SrPbH$_2$O$_2$ClBr (space group #156), [11-20] axis strained uniaxially by +1.6%
functional: HSE06+BSE
refractive index at 589 nm including excitonic effects: 2.128